DFT results

r2SCAN run on hexagonal Rh6Sn5B2 in P-62m finished: Re(ε) at 633 nm = 3.7, imaginary permittivity ε″ at 633 nm = 18
r2SCAN+rVV10 run on Sb3TeI7 in P3m1 finished: 5s orbital population per Sb atom (occupied states) = 2.0, occupied Sb 5s band centre relative to the VBM = -8.26 eV, 5p orbital population per Sb atom (occupied states) = 2.5, 5s orbital population per Te atom (occupied states) = 1.9, occupied Te 5s band centre relative to the VBM = -10.46 eV, 5p orbital population per Te atom (occupied states) = 4.2
r2SCAN+U run on monoclinic CePmCl5 in P21/m (remark: 4f levels left out) finished: hull distance = 0.0 meV/atom, calculated density = 4.03 g/cm³, net magnetisation (Pm-4f moments not included) = 2 μB per formula unit
r2SCAN run on orthorhombic FeNi14Zn in Amm2 finished: total magnetic moment per atom = 0.78 μ_B/atom